Q: What does r2SCAN give for monoclinic Hg6S5Se in C2/m, No. 12?
A: The ⟨d⟩ from the Hg site to its 6 NNs is 2.780 Å.